{"formula": "hole-induced peroxide defect (self-trapped holes, net charge +2) in amorphous In-Ga-Zn oxide of atomic ratio In:Ga:Zn = 4:1:1", "case": "on atoms within a few Å of an O site at the top of the valence band, originally bonded to Zn at 1.92 Å, Zn at 1.92 Å, In at 2.04 Å", "xc": "r²SCAN", "remark": "a learned potential made the glass; not checked against measurements, and a related check on crystals missed; a single hole may be bound too weakly; one site in one model; includes a lasting rearrangement of the glass", "effective electron–electron correlation energy U [eV]": -0.23}
{"formula": "gas-phase reaction SnCl4(NHMe2) → SnCl4 + HNMe2", "xc": "ωB97M-V//PBE0-D3(BJ)", "remark": "not checked against measurements", "bond dissociation enthalpy, ΔH_298 [kJ mol⁻¹]": 81.4, "free energy change ΔG for the reaction at 298 K, 1 bar [kJ mol⁻¹]": 33, "free energy change ΔG for the reaction at 500 K, 1 bar [kJ mol⁻¹]": -1, "free energy change ΔG for the reaction at 700 K, 1 bar [kJ mol⁻¹]": -33}
{"formula": "ordered Hf0.5Zr0.5O2", "sg": "Pc", "case": "tungsten at the hafnium position, net spin 2 μB at charge -2 and 1 μB at charge -3", "xc": "HISS", "remark": "one charge is never the lowest (negative U); this method missed its lab check", "(2-/3-) triple acceptor level above the valence band [eV]": 5.88, "(2-/3-) triple acceptor level below the conduction band [eV]": 0.61}
{"formula": "amorphous InGaZnO4 (cooled at 3 K/ps)", "case": "O atom (neighbours Zn at 1.88 Å (which has 4 O), Ga at 1.93 Å (5 O), Zn at 1.93 Å (4 O)), defect-free, quenched sample 3, 1 eV broadening, energy scale calibrated to ZnO's measured peak", "xc": "LAK with a full core hole on r2SCAN geometries", "remark": "not checked against measurements; a learned potential made the glass", "σ_peak (O K-edge absorption, 1st of 4 peaks) [Mb]": 1.12, "absolute height of the 2nd of 4 peaks in the oxygen K-edge absorption spectrum [Mb]": 0.69, "σ_peak (O K-edge XAS, peak 3 of 4) [Mb]": 0.64, "O K-edge absorption cross section at the 4th of 4 peaks [Mb]": 0.50}
{"formula": "wurtzite Al0.67Sc0.33N with Zn on 12.5% of the cation sites and compensating vacancies on 4.17% of the N sites", "case": "stress-free, one quasi-random Al26Sc16Zn6N46 cell", "xc": "r2SCAN+rVV10", "ECN(Al)": 3.9, "average bond distance of Al to its bonded neighbors [Å]": 1.898, "ECN(Sc)": 4.0, "average bond distance of Sc to its bonded neighbors [Å]": 2.092, "ECN(Zn)": 3.1, "average bond distance of Zn to its bonded neighbors [Å]": 1.974}
{"formula": "bare copper(111)", "case": "reaction C2H5S* + H2 → EtSH + H* at a full inhibitor layer of ethanethiol (bound by EtSH → C2H5S* + ½ H2; 6.1 per nm²), 1.48 nm² cell", "xc": "rev-vdW-DF2//r2SCAN+rVV10", "remark": "r2SCAN+rVV10 missed its lab check on layers' densities and losses; a higher saddle may lie on the way", "reaction barrier from the adsorbed state [eV]": 1.03, "transition-state energy referenced to the reactants at infinite separation [eV]": 1.00}
{"formula": "cubic gallium(III) arsenide", "case": "nitrogen at the arsenic position, neutral, 1e20 defects/cm³", "xc": "PBEsol (partly with r2SCAN force constants) + T-matrix and Boltzmann transport", "remark": "the same calculation in r2SCAN missed its lab check", "⟨τph-def⁻¹⟩ at 0.5 THz [ns⁻¹]": 0.012, "⟨τph-def⁻¹⟩ at 1 THz [ns⁻¹]": 0.26, "⟨τph-def⁻¹⟩ at 1.5 THz [ns⁻¹]": 3.0, "⟨τph-def⁻¹⟩ at 2 THz [ns⁻¹]": 21, "⟨τph-def⁻¹⟩ at 3 THz [ns⁻¹]": 74, "⟨τph-def⁻¹⟩ at 4 THz [ns⁻¹]": 12}
{"formula": "the gas-phase dissociative electron attachment e⁻ + VCp → V + Cp⁻", "xc": "PBE0-D3(BJ)//ωB97X-D3(BJ)", "remark": "not checked against measurements; a ground state's spin is unsure", "thermochemical onset at 0 K [eV]": 2.18}
{"formula": "RhSi (rhodium silicide)", "sg": "P2_13", "case": "antisite silicon on the rhodium sublattice", "xc": "RPBE + dilute-defect thermodynamics", "remark": "not checked against measurements; may not be converged with the cell's size", "effective defect formation energy in the stoichiometric compound at low temperature [eV]": 3.05}
{"formula": "free-standing (100) slab of polar orthorhombic (Pca21) ZrO2 with 4 cation layers", "case": "polar axis c, bare", "xc": "one-shot HSE06 on r2SCAN+rVV10 orbitals and geometries", "remark": "not checked against measurements; it may have no barrier to the lower form; only metastable; the k-mesh can miss a band edge", "IE (higher-E_vac face) [eV]": 8.15, "ionization energy (IE) on the side with the lower vacuum energy [eV]": 7.81, "EEA on the high-vacuum-level side of the film [eV]": 3.45, "electron affinity relative to the lower of the film's two vacuum levels [eV]": 3.11, "calculated Eg (counting any surface states) [eV]": 4.70}
{"formula": "CH3N(CH3)CHCH(CH3)O loss from surface-bound Ni(CH3N(CH3)CHCH(CH3)O), with both fragments remaining adsorbed, on Ni/Si-terminated NiSi(111)", "xc": "harmonic transition-state theory on rev-vdW-DF2", "remark": "this method missed its lab check on barriers", "log10 of the rate constant of the forward reaction in s⁻¹ at 200 °C": 6.3, "log10 of the rate constant of the forward reaction in s⁻¹ at 300 °C": 7.6, "log10 of the rate constant of the forward reaction in s⁻¹ at 400 °C": 8.6, "common logarithm of the rate constant of the back reaction in s⁻¹ per site, at 300 °C and unit coverages": 6.8}
{"formula": "free-standing wz-AlN(10-10) (bulk space group P6_3mc, thickness of 6 cation layers)", "case": "2×1 cell, with 1 H2O taken up on each face per 31 Å² cell", "xc": "LDA on r2SCAN+rVV10 geometries", "remark": "not checked against measurements", "total energy minus the energies of bulk wurtzite (B4, P63mc) and isolated H2O at 0 K [meV per cation]": 69.0}
{"formula": "electron-attachment-induced fragmentation of gaseous Pt(OH) into OH⁻ and a neutral platinum atom", "xc": "ωB97M-V//ωB97X-D3(BJ)", "remark": "not checked against measurements; a ground state's spin is unsure", "thermochemical onset at 0 K [eV]": 1.22}
{"formula": "a-Si3N4 with 4.3 NH2/nm² and 4.3 NH/nm²", "case": "reaction N-H* + Hf(NMe2)4 → N-Hf(NMe2)3* + HNMe2 (Hf(NMe2)4 = tetrakis(dimethylamido)hafnium) at a full inhibitor layer of HCOOH (bound by HCOOH + NH2* → CHO2* + NH3; 4.3 per nm²), 1.16 nm² cell", "xc": "optB88-vdW//r2SCAN+rVV10", "remark": "not checked against measurements; its edge-sharing tetrahedra may be unusually reactive; one patch of a glass that a learned potential made; the separated products may be too high; the slab has a lower form", "reaction energy to the fully separated products, referenced to the separated reactants [eV]": -1.07}
{"formula": "a 6-atom Ag cluster on bare GaN(10-10)", "case": "lowest form found, unreacted with the surface", "xc": "r2SCAN+rVV10", "remark": "this method missed its lab check; a larger cell may hold a lower, longer shape", "cluster binding energy per atom vs. separated adatoms on the surface (positive = bound) [eV]": 0.71, "reaction energy for cluster(N) → cluster(N−1) + isolated adatom, all adsorbed [eV]": 0.65, "formation energy per metal atom (reference: bulk metal) [eV]": 0.76, "mean adsorption energy per atom relative to free atoms (positive = exothermic) [eV]": 2.41, "fragmentation energy into adsorbed clusters of 4 and 2 atoms [eV]": 0.63, "fragmentation energy into adsorbed clusters of 3 and 3 atoms [eV]": 0.79}
{"formula": "BN", "sg": "F-43m", "case": "in tension along [110], other stresses relaxed", "xc": "r²SCAN", "true stress at 1% tensile strain [GPa]": 8.95, "true stress at 2.5% tensile strain [GPa]": 21.3, "true stress at 5% tensile strain [GPa]": 39.0, "true stress at 7.5% tensile strain [GPa]": 53.4, "true stress at 10% tensile strain [GPa]": 64.9, "true stress at 12.5% tensile strain [GPa]": 73.7}
{"formula": "dried amorphous SiO2, with strained, exposed Si and 1.4 free OH per nm²", "case": "reaction Ge2H6 → GeH3* + GeH3* (opening one of the surface's Si-O bonds), 1.45 nm² cell, gas at 10 Pa", "xc": "transition-state theory on rev-vdW-DF2//r2SCAN+rVV10", "remark": "this method missed its lab check on sticking probabilities; one patch of a glass that a learned potential made; the slab has a lower form; with estimated vibrations", "log10 k_fwd (k_fwd in s⁻¹, adsorbed reactant) at 250 °C": -0.4}
{"formula": "the gas-phase dissociation AlF2Br⁺ → AlF2⁺ + Br", "xc": "ωB97M-V//ωB97X-D3(BJ)", "remark": "not checked against measurements", "D(0 K) [eV]": 1.62}
{"formula": "a shorted capacitor of tetragonal (P4mm) PbTiO3 (001) between TiN(001) electrodes", "case": "16 cation planes thick, ending in TiO2 below and PbO above, rock-salt TiN strained to fit the film, abrupt single-domain model, polarized toward the top interface", "xc": "r2SCAN+rVV10", "remark": "not checked against measurements; the electrode is strained by up to 8.1%; carriers spilled into the film in r2SCAN+rVV10, so barriers and fields reflect a pinned band edge, not the interface", "mid-film out-of-plane polarization as a fraction of the bulk value [%]": 96}
{"formula": "O dangling bond (backed by three Hf) with added H near the interface of amorphous HfO2 on monolayer MoS2", "case": "2.0 Å into the amorphous HfO2 from interface 1", "xc": "r2SCAN+rVV10", "remark": "one site in one model; the carrier is trapped on other atoms nearby; a lower structure may be missing; not checked against measurements", "energy required to remove the H atom to a free neutral atom at fixed defect charge 0 [eV]": 4.55, "binding energy (positive if bound) relative to a free H atom (Fermi level at the VBM of monolayer MoS2) [eV]": 4.55}
{"formula": "amorphous Si2N2O substrate exposing 1.7 NH2, 3.4 OH and 3.4 NH sites per square nanometer", "case": "Si3H8 adsorbed, 1.18 nm² cell", "xc": "HSE06-D3(BJ)//r2SCAN+rVV10", "remark": "not checked against measurements; one patch of a glass that a learned potential made; the slab has a lower form", "ΔE_ads for the molecularly adsorbed state (negative = stable) [eV]": -0.73}
{"formula": "monoclinic hafnia", "case": "hafnium interstitial, charge +3, spin 1/2, about C1 symmetry, nucleus: Hf with 7 O at 2.06 to 2.19 Å, 3.28 Å from the atom with the most spin", "xc": "PBEsol on HSE06 geometries", "Voronoi spin population of the atom [electrons]": 0.008}
{"formula": "hexagonal SiC (4H, P6₃mc) with 1.0×10²¹ P atoms/cm³ occupying 2.08% of the C positions", "case": "periodic array of neutral dopants, site beside 4 Si (hexagonal), at the undoped r2SCAN lattice, site symmetry 3m, no spin-orbit coupling", "xc": "r²SCAN", "remark": "the same calculation in HSE06 missed its lab check; another form is close in energy, and other methods may prefer it", "calculated doping-induced band gap change between the host-like band edges [eV]": -0.087}
{"formula": "isolated neutral Cr–Zr diatomic system", "case": "lowest electronic state found, relative to the separate atoms", "xc": "scalar-relativistic PBE0", "remark": "not checked against measurements", "energy relative to the separated atoms at R = 0.6 Å [eV]": 901.4, "energy relative to the separated atoms at R = 0.7 Å [eV]": 525.1, "energy relative to the separated atoms at R = 0.8 Å [eV]": 298.4, "energy relative to the separated atoms at R = 0.9 Å [eV]": 171.6, "energy relative to the separated atoms at R = 1 Å [eV]": 100.7, "energy relative to the separated atoms at R = 1.1 Å [eV]": 59.59}